Calculated properties

In4P2AsSb (P-4m2) (+1.5% biaxial strain in the (001) plane, other dimensions held) was studied in GFN1-xTB (tight binding), where its strain energy equals 4.867 meV atom⁻¹ and its avg. in-plane stress (+ = tension) equals 1.751 GPa.

NiCoTiSi3 (R3m, No. 160) (biaxially strained by +2% in the (0001) plane) was studied in PET-OMat-S (machine-learned potential), where its strain energy equals 8.147 meV atom⁻¹ and its avg. in-plane stress (+ = tension) equals 4.489 GPa.

Within DFT (PBEsol), ordered In0.75Ga0.25Se (Cmmm, No. 65) (uniaxial ε_[001] = +3%, ε_⊥ = 0) (remark: doubtful) is found to have a strain energy of 5.162 meV atom⁻¹.

A sheet of BiGe2SbS5 (+2.25% biaxial strain in its plane) was studied in DFT (PBE), where its strain energy equals 7.681 meV atom⁻¹ and its mean in-plane 2D stress (positive = tensile) equals 3.529 N/m.

ordered MoS1.25Se0.75 (Pm, No. 6) (biaxially strained by +1.6% in the (001) plane) was studied in PET-MAD-S 1.6+D3(BJ) (machine-learned potential), where its strain energy equals 7.003 meV atom⁻¹ and its avg. in-plane stress (+ = tension) equals 3.552 GPa.

Within MEAM (force field), Ni3Pd (P4/mmm, No. 123) (-1.2% strain applied along the [110] axis) is found to have a strain energy of 0.736 meV atom⁻¹ and a longitudinal stress in uniaxial tension (+) or compression (−) of -1.612 GPa.

Pb2SiC (Pmm2, No. 25) (uniaxial ε_[001] = -3.6%, ε_⊥ = 0) was studied in rev-vdW-DF2 (remark: doubtful), where its strain energy equals 5.410 meV atom⁻¹.

Within DFT (PBEsol), SnSi2O6 (C2, No. 5) (+1.6% biaxial strain in (001), no Poisson relaxation) is found to have a strain energy of 0.748 meV atom⁻¹ and an avg. in-plane stress (+ = tension) of 0.921 GPa.

Within PET-OMat-S (machine-learned potential), rhombohedral Bi (R-3m) (-1% biaxial strain in the (0001) plane) is found to have a strain energy of 1.407 meV atom⁻¹ and an avg. in-plane stress (+ = tension) of -0.613 GPa.

Within DFT (PBE), ordered Al0.25Ga0.75Sb (P-43m, No. 215) (+2.4% strain applied along the [111] axis) is found to have a strain energy of 4.195 meV atom⁻¹ and a longitudinal stress in uniaxial tension (+) or compression (−) of 1.947 GPa.

Zr2N2S (P6_3/mmc, No. 194) (+1.5% strain applied along the [1-100] axis) was studied in PET-MAD-S 1.6 (machine-learned potential), where its strain energy equals 1.459 meV atom⁻¹ and its longitudinal stress in uniaxial tension (+) or compression (−) equals 2.228 GPa.

Within SevenNet-l3i5+D3(BJ) (machine-learned potential), ordered AlP0.5As0.5 (R3m, No. 160) (+0.75% strain applied along the [11-20] axis) is found to have a strain energy of 0.373 meV atom⁻¹ and a longitudinal stress in uniaxial tension (+) or compression (−) of 0.744 GPa.